- Ca2Ni4PtGe3 in P-4m2: DFT (r2SCAN) average Ca Bader charge 1.41 e, average Ni Bader charge -0.29 e, average Pt Bader charge -0.91 e, average Ge Bader charge -0.25 e
- C4H8AgNO4S2 in P21/c: r2SCAN+rVV10 average Ag Bader charge 0.57 e, average C Bader charge 0.05 e, average O Bader charge -0.73 e, average N Bader charge 0.87 e, average H Bader charge 0.16 e, average S Bader charge 0.02 e
- Rb2LiSrCl5 in Cmc21: r2SCAN+rVV10 average Rb Bader charge 0.86 e, average Li Bader charge 0.90 e, average Sr Bader charge 1.62 e, average Cl Bader charge -0.85 e
- Y2PdPt in P4/mmm: DFT (r2SCAN) average Y Bader charge 1.70 e, average Pd Bader charge -1.50 e, average Pt Bader charge -1.91 e
- CsEuI2Cl in P4/mbm: r2SCAN+rVV10 average Cs Bader charge 0.87 e, average Eu Bader charge 1.50 e, average I Bader charge -0.77 e, average Cl Bader charge -0.83 e
- CsTl2AcBr6 in R3: r2SCAN+rVV10 average Cs Bader charge 0.86 e, average Tl Bader charge 0.69 e, average Ac Bader charge 2.17 e, average Br Bader charge -0.73 e
- MnNi4Pt5 in Pmmm: DFT (r2SCAN) average Mn Bader charge 1.01 e, average Ni Bader charge 0.42 e, average Pt Bader charge -0.54 e
- Hf2TiNi4As4 in Pm: DFT (r2SCAN) average Hf Bader charge 1.64 e, average Ti Bader charge 1.46 e, average Ni Bader charge -0.20 e, average As Bader charge -0.98 e